Simulation summary

r2SCAN+rVV10 gives C15H16FeO2 in P2_1 a nearest neighbours (H–C) of 1.08 Å, a nearest neighbours (C–O) of 1.21 Å, a nearest neighbours (C–C) of 1.43 Å and a nearest neighbours (Fe–C) of 2.02 Å.